{"formula": "gas-phase silylation reaction Hf(N(CH3)2)4 + SiH2Cl2 → Hf(N(CH3)2)3(SiHCl2) + HN(CH3)2", "xc": "r²SCAN-D4//ωB97X-D3(BJ)", "remark": "not checked against measurements", "H(products) − H(reactants) at 298 K [kJ/mol]": 61.9}